First-principles data

| Formula | Case | Method | Remark | Result |
|---|---|---|---|---|
| RhCl(CO)2 adsorbed on Rh(211) precovered with 7.5 O per nm² | 1.07 nm² cell | rev-vdW-DF2 | the layer rearranges into a higher form than its reference, and a lower one may exist | net Bader charge on the adsorbate -0.13 e; work function change on adsorption 0.62 eV; highest harmonic wavenumber of the adsorbate 1868 cm-1 |
| chlorine atom adsorbed on Al/Ir-terminated IrAl (110) at an Al(CH₃) precoverage of 6.8 per nm² | surface cell area 1.02 nm² | rev-vdW-DF2 | the layer rearranges into a higher form than its reference, and a lower one may exist; an adsorbed state may be short-lived | net Bader charge on the adsorbate -0.66 e; work function change on adsorption 0.49 eV; highest harmonic wavenumber of the adsorbate 201 cm-1 |
| Al(CH3CH(CH2)CH3)(acac) adsorbed on Al-terminated NiAl(100) | acac: acetylacetonate | rev-vdW-DF2 | - | net Bader charge on the adsorbate -2.39 e; work function change on adsorption (one adsorbate per 1.49 nm²) -0.27 eV; highest harmonic wavenumber of the adsorbate 3030 cm-1 |
| O₃ on the clean SrO-terminated tetragonal SrTiO₃(001) surface | molecular adsorption, coverage 0.83 nm⁻² | r2SCAN+rVV10 | the real surface's reconstruction is left out; at best metastable, as a reacted form is lower in r2SCAN+rVV10 | net Bader charge on the adsorbate -0.83 e; vacuum level shift on adsorption 0.78 eV; magnitude of the adsorbate's Hirshfeld spin moment 0.86 μB |